{"compound": "monoclinic HgCdO2", "space_group": "No. 12", "system": "self-trapped electron polaron", "method": "r2SCAN", "remark": "The perfect crystal gains by a distortion that a defect or a carrier set off in another calculation, so it is probably unstable at 0 K, and these numbers are for the undistorted form; no self-trapped carrier was found", "trapping energy [eV]": 0.00}
{"compound": "NASICON NaSn2(PO4)3", "space_group": "No. 167", "system": "self-trapped electron polaron", "method": "r2SCAN", "trapping energy [eV]": 0.57, "level below conduction band [eV]": 2.51, "distortion energy [eV]": 1.94}
{"compound": "trigonal SrMg2Sb2", "space_group": "No. 164", "system": "self-trapped hole (STH)", "method": "r2SCAN+rVV10", "remark": "no self-trapped carrier was found", "trapping energy [eV]": 0.00}
{"compound": "triclinic C12H12CdCl2N2O2", "space_group": "No. 2", "system": "self-trapped electron polaron", "method": "r2SCAN+rVV10", "remark": "the carrier may be free", "trapping energy [eV]": 0.17}
{"compound": "trigonal CaZn2As2", "space_group": "No. 164", "system": "self-trapped hole (STH)", "method": "r2SCAN", "remark": "no self-trapped carrier was found", "trapping energy [eV]": 0.00}
{"compound": "orthorhombic Zn2GaO2N", "space_group": "No. 36", "system": "self-trapped electron polaron", "method": "r2SCAN", "remark": "no self-trapped carrier was found", "trapping energy [eV]": 0.00}
{"compound": "orthorhombic Ba5Si2N6", "space_group": "No. 19", "system": "self-trapped hole (STH)", "method": "r2SCAN", "trapping energy [eV]": 0.23, "level above valence band [eV]": 0.66, "distortion energy [eV]": 0.43}
{"compound": "tetragonal Rb2Cu2TiS4", "space_group": "No. 132", "system": "self-trapped electron polaron", "method": "r2SCAN", "remark": "no self-trapped carrier was found", "trapping energy [eV]": 0.00}
{"compound": "rhombohedral GaAl3O6", "space_group": "No. 148", "system": "self-trapped hole (STH)", "method": "r2SCAN", "trapping energy [eV]": 0.88, "level above valence band [eV]": 2.36, "distortion energy [eV]": 1.48, "hopping barrier [eV]": 0.37}
{"compound": "Ba2Ca(BO3)2", "space_group": "C2/m", "system": "self-trapped hole", "method": "r2SCAN", "trapping energy [eV]": 0.69, "level above valence band [eV]": 1.89, "distortion energy [eV]": 1.20}
{"compound": "TaON", "space_group": "C2/m", "system": "self-trapped electron", "method": "r2SCAN", "remark": "no self-trapped carrier was found", "trapping energy [eV]": 0.00}
{"compound": "hexagonal Y(OH)3", "space_group": "P63/m", "system": "self-trapped electron", "method": "r2SCAN", "remark": "no self-trapped carrier was found", "trapping energy [eV]": 0.00}
{"compound": "triclinic C9H8O4S", "space_group": "No. 2", "system": "self-trapped electron polaron", "method": "r2SCAN+rVV10", "trapping energy [eV]": 0.32, "level below conduction band [eV]": 0.92, "distortion energy [eV]": 0.60, "hopping barrier [eV]": 0.32}
{"compound": "cubic spinel ZnIn2O4", "system": "self-trapped electron polaron", "method": "r2SCAN", "remark": "no self-trapped carrier was found", "trapping energy [eV]": 0.00}
{"compound": "trigonal CsSb(PO4)2", "space_group": "No. 147", "system": "self-trapped electron polaron", "method": "r2SCAN", "trapping energy [eV]": 1.34, "level below conduction band [eV]": 2.92, "distortion energy [eV]": 1.58, "hopping barrier [eV]": 0.67}
{"compound": "cubic TiFeIrAl", "space_group": "No. 216", "system": "self-trapped hole (STH)", "method": "r2SCAN", "remark": "no self-trapped carrier was found", "trapping energy [eV]": 0.00}
{"compound": "Sb4Se3S3", "space_group": "Pmc21", "system": "self-trapped electron", "method": "r2SCAN+rVV10", "remark": "no self-trapped carrier was found", "trapping energy [eV]": 0.00}
{"compound": "příbramite (CuSbSe2)", "space_group": "No. 62", "system": "self-trapped hole (STH)", "method": "r2SCAN+rVV10", "remark": "no self-trapped carrier was found", "trapping energy [eV]": 0.00}
{"compound": "Li3BN2", "space_group": "P21/c", "system": "self-trapped hole", "method": "r2SCAN", "trapping energy [eV]": 0.26, "level above valence band [eV]": 1.03, "distortion energy [eV]": 0.77}
{"compound": "monoclinic MgBe2Te3", "space_group": "No. 9", "system": "self-trapped electron polaron", "method": "r2SCAN+rVV10", "remark": "no self-trapped carrier was found", "trapping energy [eV]": 0.00}
{"compound": "xenotime ErPO4", "system": "self-trapped hole (STH)", "method": "r2SCAN", "trapping energy [eV]": 0.52, "level above valence band [eV]": 1.64, "distortion energy [eV]": 1.12}
{"compound": "CsCdBr3", "space_group": "P63/mmc", "system": "self-trapped hole", "method": "r2SCAN+rVV10", "trapping energy [eV]": 0.40, "level above valence band [eV]": 1.66, "distortion energy [eV]": 1.26}
{"compound": "Mg2ZnO3", "space_group": "P-3m1", "system": "self-trapped hole", "method": "r2SCAN", "trapping energy [eV]": 0.51, "level above valence band [eV]": 1.48, "distortion energy [eV]": 0.97, "hopping barrier [eV]": 0.12}
{"compound": "Mg4CdS5", "space_group": "I-4m2", "system": "self-trapped electron", "method": "r2SCAN", "remark": "no self-trapped carrier was found", "trapping energy [eV]": 0.00}
{"compound": "alpha-Al2O3", "space_group": "R-3c", "system": "self-trapped electron", "method": "r2SCAN", "remark": "no self-trapped carrier was found", "trapping energy [eV]": 0.00}
{"compound": "hexagonal MgCN2", "space_group": "No. 194", "system": "self-trapped hole (STH)", "method": "r2SCAN", "trapping energy [eV]": 0.22, "level above valence band [eV]": 0.92, "distortion energy [eV]": 0.70}
{"compound": "KCuZrS3", "space_group": "Cmcm", "system": "self-trapped electron", "method": "r2SCAN", "remark": "no self-trapped carrier was found", "trapping energy [eV]": 0.00}
{"compound": "Ca2(Se2O5)(SeO3)", "space_group": "P-1", "system": "self-trapped hole", "method": "r2SCAN", "trapping energy [eV]": 0.82, "level above valence band [eV]": 2.37, "distortion energy [eV]": 1.55}
{"compound": "tetragonal Mg2Zn3SeS4", "space_group": "No. 119", "system": "self-trapped hole (STH)", "method": "r2SCAN", "trapping energy [eV]": 0.07, "level above valence band [eV]": 0.86, "distortion energy [eV]": 0.79}
{"compound": "orthorhombic Na2UO2(P2O7)", "space_group": "No. 33", "system": "self-trapped electron polaron", "method": "r2SCAN", "trapping energy [eV]": 0.95, "level below conduction band [eV]": 1.88, "distortion energy [eV]": 0.93, "hopping barrier [eV]": 0.27}
{"compound": "tetragonal Rb2K2OI2", "space_group": "No. 139", "system": "self-trapped hole (STH)", "method": "r2SCAN+rVV10", "trapping energy [eV]": 0.33}
{"compound": "hexagonal CdTe", "system": "self-trapped electron polaron", "method": "r2SCAN+rVV10", "remark": "no self-trapped carrier was found", "trapping energy [eV]": 0.00}